Simulation summary

We ran DFT-HSE06 on Ti on Hf's site next to interstitial H in HfO2 [Pca21] (charge +2, spin 1/2, about C1 symmetry, nucleus: O with 3 Hf at 2.01 to 2.20 Å, 4.97 Å from the atom with the most spin) (remark: the electron may be partly the host's own) and found that its principal ¹⁷O hyperfine value (smallest in size) is -0.15 MHz, its principal ¹⁷O hyperfine value (middle in size) is -0.20 MHz, its principal ¹⁷O hyperfine value (largest in size) is -10.1 MHz and its core-polarization part of the isotropic ¹⁷O hyperfine coupling is 2.66 MHz.